Calculations on C10H14Cu2N4O8 (P-1, No. 2) with r2SCAN+rVV10 yield an electron effective mass along [011] of 13 m_0.